Computed values

Crystal; Space group; Method; Remark; Magnetic moment per atom [μB per atom]
RhAsSe; P2_13; DFT (r2SCAN); -; 0.00
AlWO4; C2/m; hybrid DFT (HSE06); -; 0.00
LiCa2Pd6; Fm-3m; DFT (r2SCAN); -; 0.00
TaF3; Pm-3m; DFT (LDA); the magnetic order is undecided; 0.00
Rb2PdBi2; Cmcm; r²SCAN+rVV10; -; 0.00
NaAg7Ta8O24; Pm; DFT (r2SCAN); -; 0.00
Tl2Si2O5; Fm-3m; hybrid DFT (HSE06); -; 0.00
GaZr6N4; Cmcm; DFT (r2SCAN); -; 0.00
K5O; Pmmn; DFT (r2SCAN); -; 0.00
VCrAlGe; F-43m; DFT (r2SCAN); -; 0.05
ZnP2; Pna2_1; r²SCANh; -; 0.00
BaBi3O4SeCl; P4/nmm; DFT (r2SCAN); -; 0.00
Ni4VO5; I4/m; r²SCAN+U; -; 0.00
Eu2Ta4WMoS12; Amm2; DFT (r2SCAN); the magnetic order is undecided; 0.70
Cs4Ba3Bi(CO3)4SeF3; P-6m2; rev-vdW-DF2; -; 0.00
YCu3Sc2S6; R3; DFT (r2SCAN); -; 0.00